* hexagonal TiNbAlN (space group P6̄m2, #187): r²SCAN electrical resistivity at 300 K 25.3 μΩ cm
* Ti3TaGa2C2 (space group P3m1): PBEsol electrical resistivity at 300 K 28.5 μΩ cm
* YCuAl (space group C2/m): r²SCAN electrical resistivity at 300 K 35.2 μΩ cm
* hexagonal TaNb₂N₃ (space group P6₃/mmc, #194): PBEsol electrical resistivity at 300 K 17.7 μΩ cm
* cubic Zr₃Au (space group Pm3̄n, #223), on the lattice of Ti3Au: PBEsol electrical resistivity at 300 K 25.6 μΩ cm
* Cu3Au-type TiIr₃: r²SCAN electrical resistivity at 300 K 12.8 μΩ cm
* rhombohedral Ca₂Ni₃Sn (space group R3̄m, #166): r²SCAN electrical resistivity at 300 K 28.0 μΩ cm
* orthorhombic Ti₃Ru₄Ta (space group Pmmm, #47): r²SCAN electrical resistivity at 300 K 12.7 μΩ cm
* Ti₃C₂Si MAX phase: r²SCAN electrical resistivity at 300 K 18.9 μΩ cm [observed: resistivity = 22.2 μΩ cm (312 MAX phase, ceramic, 298 K)]
* tetragonal LaGa₆Si (space group P4/mmm, #123): PBEsol electrical resistivity at 300 K 21.2 μΩ cm
* ZrPtGe2 (space group P4/nmm): r²SCAN electrical resistivity at 300 K 38.4 μΩ cm
* Sc2NbB6 (space group P6/mmm): r²SCAN electrical resistivity at 300 K 8.8 μΩ cm
* cubic PtRhSi (space group F4̄3m, #216): PBEsol electrical resistivity at 300 K 3.3 μΩ cm
* rhombohedral LaNi₂Si (space group R3̄m, #166): PBEsol electrical resistivity at 300 K 18.3 μΩ cm
* tetragonal HfAg₅ (space group P4/mmm, #123): PBEsol electrical resistivity at 300 K 17.5 μΩ cm
* hexagonal Cu₃Rh (space group P6₃/mmc, #194): PBEsol electrical resistivity at 300 K 16.6 μΩ cm